| Compound | Symmetry | System | Method | Remark | Formation energy [eV] |
|---|---|---|---|---|---|
| monoclinic SbScSeTe2 | No. 12 | V_Te⁰ (next to 3 Sb), 30-atom cell, μi = μi(pure element) | SevenNet-l3i5 (machine-learned potential) | doubtful: it includes the strain energy of another functional's geometry | 0.90 |
| Cd3ZnSSe3 | Pm | neutral Zn-on-Cd antisite (site 3 of 3), 32-atom cell, from the pure elements | LDA | doubtful: it includes the strain energy of another functional's geometry | 0.10 |
| tetragonal AlGe3La2Rh4 | No. 115 | V_Rh⁰ (site 3 of 3), 30-atom cell, μi = μi(pure element) | r²SCAN | - | 1.73 |
| tetragonal AlIn2Zr3 | No. 123 | H_i⁰, 24-atom cell, μi = μi(pure element) | r2SCAN+SOC | - | -0.08 |
| trigonal AsGa2InN2 | No. 156 | In_As⁰, 24-atom cell, μi = μi(pure element) | r²SCAN | - | 1.66 |
| monoclinic AlAs2Ga7Sb6 | No. 6 | V_Sb⁰ (site 5 of 6), 32-atom cell, μi = μi(pure element) | LDA | doubtful: it includes the strain energy of another functional's geometry | 2.88 |
| tetragonal Al4Ga2PdY | No. 123 | Ga_i⁰, 32-atom cell, μi = μi(pure element) | r²SCAN | - | 2.20 |
| trigonal IMgO6Tl | No. 149 | Tl_i⁰, 27-atom cell, μi = μi(pure element) | MACE-MPA-0+D3(BJ) (machine-learned potential) | - | 1.87 |
| trigonal MoS3SeTa | No. 164 | V_Se⁰, 36-atom cell, μi = μi(pure element) | HSE | doubtful: it includes the strain energy of another functional's geometry | 2.09 |
| In2Ga3AlN6 | R3 | neutral Ga-on-In antisite (site 1 of 2), 24-atom cell, from the pure elements | MS2 | doubtful: it includes the strain energy of another functional's geometry | -1.42 |
| Pd12In3Sb | P4/mmm | neutral In vacancy (site 2 of 2), 32-atom cell, from the pure elements | OFR2 | doubtful: it includes the strain energy of another functional's geometry | 3.59 |
| rhombohedral IrNaO6Pb2 | No. 146 | H_i⁰, 40-atom cell, μi = μi(pure element) | r²SCAN | - | -0.81 |